First-principles data

formula; symmetry; case; theory; volume per atom [Å3/atom]
Ta2Si3C5; P3m1; -; DFT-HSE06; 11.8
Al4TiSnO10; Amm2; -; DFT-r2SCAN; 10.5
HfTi5N6; P4/mmm; -; DFT-PBEsol; 9.7
HfIn2Sn; I-4m2; -; DFT-r2SCAN; 22.4
CaRu2Zn2B; P4/mmm; -; DFT-PBEsol; 15.5
ordered In0.8Ga0.2P0.6Sb0.4; R3m; (11-20) biaxial strain, ε = -0.8%; DFT-r2SCAN; 28.0
LaPt2Ge2; I4/mmm; -; DFT-r2SCAN; 19.7
Cd5Se3Te2; R3m; +1.5% uniaxial strain along [0001]; r2SCAN+D3(BJ); 31.0